{"compound": "LaTiOsO6", "space_group": "C2/m", "system": "element: Ti", "method": "r²SCAN", "principal component of the electric field gradient at the titanium nucleus [10²¹ V/m²]": -1.07, "ηQ(Ti)": 0.22, "nuclear quadrupole coupling constant (NQCC) of titanium-49 [MHz]": 6.42, "frequency of ⁴⁹Ti's highest NQR line [MHz]": 1.37}